Calculated properties

zirconyl sulphate (No. 62) | DFT-HSE06 | theoretical minimum direct energy gap 5.38 eV | theoretical E_gap with SO coupling 5.38 eV